Simulation summary

| Compound | Symmetry | Case | Functional | Computed smallest direct gap [eV] | measured |
|---|---|---|---|---|---|
| InP | - | (110)-oriented surface, 4.2 Å thick film | HSE06@PBE | 2.513 | bulk InP (F-43m): band gap 1.42 eV |
| tetragonal Ba2S3 | I41md | - | GLLB-SC | 3.275 | - |
| trigonal Sn3SSeTe | P3m1 | (11-20)-oriented surface, 8.5 Å thick film | GGA-PBEsol | 0.780 | - |
| cubic ordered Sn0.5Ge0.5 | F-43m | (110)-oriented surface, H-terminated 4.3 Å slab | GGA-PBEsol | 1.825 | - |
| HfO2 | P42/nmc | (100) surface, 8.9 Å film | GGA-PBE | 3.212 | bulk HfO2 (phase not stated): smallest direct gap 5.9 eV |
| rhombohedral KAsF6 | R-3 | (11-20)-oriented surface, 7.4 Å thick film | r²SCAN | 6.503 | - |
| rhombohedral AlBAsSb | R3m | (11-20)-oriented surface, 3.9 Å thick film | LDA | 1.154 | - |
| ZnO | - | (10-10)-oriented surface, 11.4 Å thick film | HSE | 2.445 | bulk ZnO (wurtzite, P63mc): band gap 3.2 eV |